{"compound": "hydrogen–oxygen-vacancy complex in the vicinity of the Ge(001)–Al₂O₃ interface", "system": "0.4 Å into the amorphous Al2O3 from interface 1, the upper (001) face of Ge against Al2O3", "method": "HSE", "remark": "one site in one model; shallow levels aren't counted; includes a wider rearrangement of the stack; its rebonding leaves an atom further out short of a bond", "equilibrium trap charge state with E_F at E_v of Ge [e]": 1, "thermodynamically stable charge state for E_F at the Ge CBM [e]": -1}
{"compound": "Ge dangling bond back-bonded to three Ge atoms near the GeO₂/Ge(111) interface", "system": "0.8 Å into the Ge from interface 2", "method": "TASK", "remark": "one site in one model; shallow levels aren't counted", "equilibrium trap charge state with E_F at E_v of Ge [e]": 0.00, "thermodynamically stable charge state for E_F at the Ge CBM [e]": -1}